Simulation summary

compound  space group  method  result
Hf7SnO16  P1  r2SCAN for the defects, against the other code's G0W0 band edges  p-type pinning level above the G0W0 valence band edge 1.47 eV; n-type doping limit below the G0W0 CBM 0.96 eV
spinel ZnGa2O4  Fd-3m  r2SCAN for the defects, against the other code's G0W0 band edges  p-type pinning level above the G0W0 valence band edge 2.62 eV; n-type doping limit below the G0W0 CBM -0.41 eV
Ga₁₀Ge₂O₁₉  No. 36  r2SCAN for the defects, against the other code's G0W0 band edges  p-type pinning level above the G0W0 valence band edge 3.32 eV; n-type doping limit below the G0W0 CBM 0.62 eV
wurtzite magnesium telluride  -  r2SCAN for the defects, against the other code's G0W0 band edges  p-type pinning level above the G0W0 valence band edge 0.92 eV; n-type doping limit below the G0W0 CBM -0.07 eV
Ba3Sn2O7  I4/mmm  r2SCAN for the defects, against the other code's G0W0 band edges  p-type pinning level above the G0W0 valence band edge 1.32 eV; n-type doping limit below the G0W0 CBM -0.58 eV
huanzalaite (magnesium wolframate)  -  r2SCAN for the defects, against the other code's G0W0 band edges  p-type pinning level above the G0W0 valence band edge 1.85 eV; n-type doping limit below the G0W0 CBM 0.16 eV
BeO₄Zn₃  No. 121  r2SCAN for the defects, against the other code's G0W0 band edges  p-type pinning level above the G0W0 valence band edge 1.03 eV; n-type doping limit below the G0W0 CBM -0.96 eV
La₂O₄Zn  No. 138  r2SCAN for the defects, against the other code's G0W0 band edges  p-type pinning level above the G0W0 valence band edge 0.14 eV
Ca6PbO8  Fm-3m  r2SCAN for the defects, against the other code's G0W0 band edges  p-type pinning level above the G0W0 valence band edge 2.40 eV; n-type doping limit below the G0W0 CBM 0.49 eV
Li₃O₆SbZn₂  No. 12  r2SCAN for the defects, against the other code's G0W0 band edges  p-type pinning level above the G0W0 valence band edge 1.94 eV; n-type doping limit below the G0W0 CBM 1.96 eV
CaO₆Sr₅  No. 12  r2SCAN for the defects, against the other code's G0W0 band edges  p-type pinning level above the G0W0 valence band edge 0.78 eV; n-type doping limit below the G0W0 CBM 0.08 eV
srilankite O₆Ti₂Zr  -  r2SCAN for the defects, against the other code's G0W0 band edges  p-type pinning level above the G0W0 valence band edge 1.75 eV; n-type doping limit below the G0W0 CBM 0.12 eV
CaIn2O4  Fd-3m  r2SCAN for the defects, against the other code's G0W0 band edges  p-type pinning level above the G0W0 valence band edge 2.52 eV; n-type doping limit below the G0W0 CBM -0.41 eV
monoclinic HfO2  P21/c  r2SCAN for the defects, against the other code's G0W0 band edges  p-type pinning level above the G0W0 valence band edge 1.36 eV; n-type doping limit below the G0W0 CBM -0.04 eV
praseodymium indate perovskite  -  r2SCAN for the defects, against the other code's G0W0 band edges  p-type pinning level above the G0W0 valence band edge 1.09 eV; n-type doping limit below the G0W0 CBM 0.23 eV
MgZnO2  P3m1  r2SCAN for the defects, against the other code's G0W0 band edges  p-type pinning level above the G0W0 valence band edge 0.91 eV; n-type doping limit below the G0W0 CBM -1.01 eV